At the r²SCAN level, Ti4P3S (P-3m1) shows a net spin moment of 0.00 μB/atom.
According to HSE06+D3, In2SbAs (P-4m2) has a net spin moment of 0.00 μB/atom.
According to r²SCAN, SiO(SO3) (P21/c) has a net spin moment of 0.00 μB/atom.
According to HSEsol, MgCd3Si4P8 (P-4) has a net spin moment of 0.00 μB/atom.
At the r2SCAN+rVV10 level, In2BiSe (indium bismuth selenide) (I41/amd) shows a net spin moment of 0.00 μB/atom.
According to r²SCAN, CsGe8H (P21/m) has a net spin moment of 0.00 μB/atom.
According to r²SCAN, W2Ir2InGa (P-4m2) has a net spin moment of 0.00 μB/atom.
At the HSEsol level, ZnGeN2 (P-4m2) shows a net spin moment of 0.00 μB/atom.
According to r²SCAN, intermetallic W2Mn3Os (P63/mmc) has a net spin moment of 0.00 μB/atom.
According to r2SCAN0, K2HoF5 (Pnma) (remark: 4f moments left out) has a net spin moment of 0.00 μB/atom.
According to r²SCAN, ReOs2GaGe4 (P-4n2) has a net spin moment of 0.00 μB/atom.
At the r2SCAN+U level, Ba3Cr2MoO9 (barium chromium molybdenum oxide) (P63/mmc) shows a net spin moment of 0.00 μB/atom.